First-principles data

formula & space group & case & theory & result \\
\hline
HfO$_{4}$Zr & - & two-dimensional crystal, uniaxial ΔL/L$_{0}$ = -1% along the in-plane direction orthogonal to a shortest lattice vector & HSE06@PBE & calculated lowest direct band-gap energy E$_{dir}$ 6.710 eV \\
AuCo$_{3}$ & Pm-3m & +4.5% axial strain in the [111] direction & EAM (force field) & strain energy 16.07 meV/atom; σ$_{uniaxial}$ (tensile > 0) 9.109 GPa \\